Calculated properties

| Compound | Space group | System | Theory | Result |
|---|---|---|---|---|
| monoclinic Gd24Ga8O47 | #6 | neutral Ga vacancy | r²SCAN | change of the net moment by a vacancy -1 μB |
| monoclinic Co8OsO4(SO4)7 | #6 | - | r2SCAN+U | shear modulus 42 GPa; Young's modulus 106 GPa |
| rhombohedral Ge6Ir4Te3Se3 | #148 | - | the study of doping limits (r2SCAN+rVV10, against HSE06's band edges) | p-type doping limit above the valence-band top -0.55 eV; n-type doping limit below the conduction-band bottom 0.66 eV |
| tetragonal Ni4Zn3Si2 | #123 | element: Si | r²SCAN | surface energy of the lowest termination of the easiest face 1.09 J/m²; work function of the lowest termination of the easiest face 4.00 eV; share of Si in the easiest face as seen from above 0.00 % |
| inverse spinel MgIn2O4 | #91 | - | HSE | theoretical least direct gap 3.07 eV |
| cubic Li12O4ICl3 | #229 | - | HSE | theoretical band gap 5.3 eV |
| orthorhombic CuBe2P2N5 | #36 | - | r2SCAN+rVV10 | energy of formation -0.8 eV/atom |
| monoclinic Cu2Ti4O9 | #12 | - | r²SCAN | net moment 0.0 μB/atom |